First-principles data

| Compound | Space group | Theory | Total energy with respect to the R3c structure [meV/atom] |
|---|---|---|---|
| lithium metatantalate | #127 | AM05 | 75.42 |